Simulation summary

Calculations on randomly located oxygen interstitial defects (O_i) in titanium disilicide in #63 (3.0 per 100 lattice sites, begun on the site that a later DFT search found) with r2SCAN on PBEsol geometries yield a change in energy per interstitial if begun instead on the site that a learned potential chose of 0.19 eV.